Simulation summary

Q: What does hybrid DFT (HSE06) give for MoRe4Ta2 (C2/m)?
A: The D(E) averaged from about 0.2 eV below to about 0.2 eV above EF is 0.550 states/eV per atom.